- CuBe$_3$AlO$_5$ (space group No. 160): r2SCAN net magnetic moment μ 0.00 μB/atom
- lead iron tantalate (space group No. 107): HSE06 net magnetic moment μ 0.00 μB/atom
- Cr3VO6 (space group R32): r2SCAN+U+rVV10 net magnetic moment μ 0.00 μB/atom
- Sn$_2$GeTe$_3$ (space group No. 156): r2SCAN net magnetic moment μ 0.00 μB/atom
- KNa5V2O2S6 (space group P21): HSE06 net magnetic moment μ 0.00 μB/atom
- BaMg(TeO$_3$)$_2$ (space group No. 62): PBE0 net magnetic moment μ 0.00 μB/atom
- TeSe$_2$ (space group No. 164): r2SCAN+rVV10 net magnetic moment μ 0.00 μB/atom
- BaPbHf$_2$(BO$_3$)$_4$ (space group No. 2): r2SCAN net magnetic moment μ 0.00 μB/atom
- Pd$_3$PtHg$_4$ (space group No. 139): r2SCAN net magnetic moment μ 0.00 μB/atom
- BaPd$_2$O$_3$ (space group No. 141): r2SCAN net magnetic moment μ 0.00 μB/atom
- Y8Ir13Cu3 (space group R-3m): r2SCAN net magnetic moment μ 0.00 μB/atom
- LiAu2 (space group R-3m): r2SCAN net magnetic moment μ 0.00 μB/atom
- orthorhombic CaNbO$_3$: r2SCAN (remark: the magnetic order is undecided) net magnetic moment μ 0.00 μB/atom
- RaHfO$_3$ (space group No. 221): r2SCAN net magnetic moment μ 0.00 μB/atom
- CuBe$_2$CoO$_4$ (space group No. 82): r2SCAN+U net magnetic moment μ 0.00 μB/atom
- MgGa$_2$ZrN$_4$ (space group No. 7): r2SCAN net magnetic moment μ 0.00 μB/atom
- CdAl$_3$As$_3$Se (space group No. 160): r2SCAN net magnetic moment μ 0.00 μB/atom
- GaAlS$_3$ (space group No. 8): r2SCAN+rVV10 net magnetic moment μ 0.00 μB/atom
- (NH$_4$)$_4$NbW$_3$O$_{12}$ (space group No. 119): r2SCAN net magnetic moment μ 0.00 μB/atom
- K3TeSeSCl (space group Pm): r2SCAN+rVV10 net magnetic moment μ 0.00 μB/atom
- CsCoO2 (space group Cmcm): r2SCAN+U net magnetic moment μ 0.00 μB/atom
- MgTa3N4 (space group P-3m1): r2SCAN net magnetic moment μ 0.00 μB/atom
- gamma-yttrium disilicate: r2SCAN net magnetic moment μ 0.00 μB/atom
- CdScInO$_4$ (space group No. 62): r2SCAN net magnetic moment μ 0.00 μB/atom